Computed values

We ran r²SCAN on HfTa2N in P4/nmm (at 4 GPa) and found that its unit-cell edge length a is 3.270 Å, its c lattice constant is 11.11 Å, its theoretical density is 15.50 g/cm³, its nearest-neighbor distance averaged over all atoms is 2.301 Å, its minimum first-shell distance around N is 2.123 Å and its distance from N to its farthest first-shell neighbor is 2.313 Å.